First-principles data

* TiMgCu₂S₂Se₂ (Fmm2, orthorhombic): r2SCANh calculated band gap 1.6 eV
* Ag₄S₃O₃ (P1, triclinic), ε_biax = +2% in the (100) plane, all other strains zero: GW (G0W0 from HSE06) (remark: doubtful) calculated band gap 0.9 eV